Computed values

C12H18NiO4 (P-1) by r²SCAN+rVV10 -> stiffness coefficient c11 22.0 GPa, stiffness coefficient c12 9.3 GPa, stiffness coefficient c13 18.0 GPa, stiffness coefficient c22 21.9 GPa, stiffness coefficient c23 5.8 GPa, stiffness coefficient c33 20.9 GPa
monoclinic V6Cr2Ga (C2/m, No. 12) by r2SCAN meta-GGA -> stiffness coefficient c44 74.3 GPa, stiffness coefficient c55 62.9 GPa, stiffness coefficient c66 66.6 GPa, stiffness coefficient c15 -0.2 GPa, stiffness coefficient c25 5.9 GPa, stiffness coefficient c35 21.1 GPa